{"compound": "NiAl₅", "space_group": "P3̄m1, no. 164", "method": "MACE-MPA-0 (machine-learned potential)", "shear modulus (Hill average) [GPa]": 32.17, "Young's modulus (Hill average) [GPa]": 86.34, "elastic constant C11 [GPa]": 128.0, "elastic constant C12 [GPa]": 71.83, "elastic constant C13 [GPa]": 68.05, "elastic constant C33 [GPa]": 147.2}
{"compound": "CaSn2S3", "space_group": "I4/mmm", "method": "PET-OMAD-S (machine-learned potential)", "shear modulus (Hill average) [GPa]": 25.19, "Young's modulus (Hill average) [GPa]": 66.07, "elastic constant C11 [GPa]": 96.98, "elastic constant C12 [GPa]": 61.45, "elastic constant C13 [GPa]": 17.16, "elastic constant C33 [GPa]": 140.1}
{"compound": "W₂S₅O", "space_group": "I4/mmm, no. 139", "method": "SOGGA", "shear modulus (Hill average) [GPa]": 44.70, "Young's modulus (Hill average) [GPa]": 119.2, "highest zone-centre vibration of the computed cell [cm⁻¹]": 656.3, "Poisson's ratio (Hill average)": 0.334, "longitudinal speed of sound in a polycrystal [km/s]": 5.978, "transverse speed of sound in a polycrystal [km/s]": 2.984}
{"compound": "Tl₂PtCl₅Br", "space_group": "I4mm, no. 107", "method": "MACE-MPA-0 (machine-learned potential)", "shear modulus (Hill average) [GPa]": 5.26, "Young's modulus (Hill average) [GPa]": 13.05, "elastic constant C11 [GPa]": 18.67, "elastic constant C12 [GPa]": 2.80, "elastic constant C13 [GPa]": 5.35, "elastic constant C33 [GPa]": 12.00}
{"compound": "Nb₅SiAs₂", "space_group": "I4/mcm, no. 140", "method": "PET-MAD-S 1.6 (machine-learned potential)", "shear modulus (Hill average) [GPa]": 84.02, "Young's modulus (Hill average) [GPa]": 215.9, "elastic constant C11 [GPa]": 338.2, "elastic constant C12 [GPa]": 96.82, "elastic constant C13 [GPa]": 96.42, "elastic constant C33 [GPa]": 261.1}
{"compound": "SrPt₂CuSi₂", "space_group": "P3̄m1, no. 164", "method": "MACE-MPA-0 (machine-learned potential)", "shear modulus (Hill average) [GPa]": 23.38, "Young's modulus (Hill average) [GPa]": 65.05, "elastic constant C11 [GPa]": 180.2, "elastic constant C12 [GPa]": 114.3, "elastic constant C13 [GPa]": 53.69, "elastic constant C33 [GPa]": 129.3}
{"compound": "CaInGaF₆", "space_group": "P312, no. 149", "method": "DFT (PBEsol)", "shear modulus (Hill average) [GPa]": 9.82, "Young's modulus (Hill average) [GPa]": 26.77, "elastic constant C11 [GPa]": 68.18, "elastic constant C12 [GPa]": 48.03}
{"compound": "FePt₆", "space_group": "Immm, no. 71", "method": "EAM (force field)", "shear modulus (Hill average) [GPa]": 68.54, "Young's modulus (Hill average) [GPa]": 189.9, "highest zone-centre vibration of the computed cell [cm⁻¹]": 203.2, "Poisson's ratio (Hill average)": 0.385, "longitudinal speed of sound in a polycrystal [km/s]": 4.261, "transverse speed of sound in a polycrystal [km/s]": 1.842}
{"compound": "Ti₂NbB₄", "space_group": "Immm, no. 71", "method": "MACE-MPA-0 (machine-learned potential)", "shear modulus (Hill average) [GPa]": 205.9, "Young's modulus (Hill average) [GPa]": 487.9, "Poisson's ratio (Hill average)": 0.185, "longitudinal speed of sound in a polycrystal [km/s]": 9.855, "transverse speed of sound in a polycrystal [km/s]": 6.127, "elastic Debye temperature [K]": 932.3}
{"compound": "FeCo₇Ni₂", "space_group": "P3m1, no. 156", "method": "MACE-MPA-0 (machine-learned potential)", "shear modulus (Hill average) [GPa]": 80.37, "Young's modulus (Hill average) [GPa]": 211.2, "elastic constant C11 [GPa]": 308.8, "elastic constant C12 [GPa]": 149.3, "elastic constant C13 [GPa]": 105.0, "elastic constant C33 [GPa]": 368.1}
{"compound": "RbZnAuTe₂", "space_group": "Cmme, no. 67", "method": "MACE-MPA-0 (machine-learned potential)", "shear modulus (Hill average) [GPa]": 3.72, "Young's modulus (Hill average) [GPa]": 10.31, "highest zone-centre vibration of the computed cell [cm⁻¹]": 189.2, "Poisson's ratio (Hill average)": 0.387, "longitudinal speed of sound in a polycrystal [km/s]": 1.879, "transverse speed of sound in a polycrystal [km/s]": 0.808}
{"compound": "TiNbMo₂N₄", "space_group": "P6̄m2, no. 187", "method": "MACE-MPA-0 (machine-learned potential)", "shear modulus (Hill average) [GPa]": 162.3, "Young's modulus (Hill average) [GPa]": 422.7, "elastic constant C11 [GPa]": 573.7, "elastic constant C12 [GPa]": 226.2, "elastic constant C13 [GPa]": 218.1, "elastic constant C33 [GPa]": 752.6}
{"compound": "Sc6ZnAl5", "space_group": "Cmmm", "method": "MACE-MPA-0 (machine-learned potential)", "shear modulus (Hill average) [GPa]": 50.99, "Young's modulus (Hill average) [GPa]": 126.1, "Poisson's ratio (Hill average)": 0.237, "longitudinal speed of sound in a polycrystal [km/s]": 6.637, "transverse speed of sound in a polycrystal [km/s]": 3.899, "elastic Debye temperature [K]": 478.9}
{"compound": "TaCoNiAl", "space_group": "F-43m", "method": "EAM (force field)", "shear modulus (Hill average) [GPa]": 22.52, "Young's modulus (Hill average) [GPa]": 63.93, "elastic constant C11 [GPa]": 135.7, "elastic constant C12 [GPa]": 130.0, "elastic constant C44 [GPa]": 62.10, "Poisson's ratio (Hill average)": 0.419}
{"compound": "ordered Mg₀.₂₅Hg₀.₂₅Zn₀.₅Te₀.₂₅Se₀.₇₅", "space_group": "Cm, no. 8", "method": "PET-OMat-S+D3(BJ) (machine-learned potential)", "shear modulus (Hill average) [GPa]": 18.73, "Young's modulus (Hill average) [GPa]": 50.05, "highest zone-centre vibration of the computed cell [cm⁻¹]": 306.0, "energy of mixing from MgHgZn2Se4 and MgHgZn2Te4 in the I-42m structure [meV/atom]": 7.518, "Poisson's ratio (Hill average)": 0.337, "longitudinal speed of sound in a polycrystal [km/s]": 3.665}
{"compound": "Ca4HfPtO8", "space_group": "P2/m", "method": "MACE-MPA-0 (machine-learned potential)", "shear modulus (Hill average) [GPa]": 59.09, "Young's modulus (Hill average) [GPa]": 152.2, "highest zone-centre vibration of the computed cell [cm⁻¹]": 626.2, "energy of mixing from Ca2PtO4 and Ca2HfO4 in the Pbam structure [meV/atom]": 3.666, "Poisson's ratio (Hill average)": 0.288, "longitudinal speed of sound in a polycrystal [km/s]": 5.761}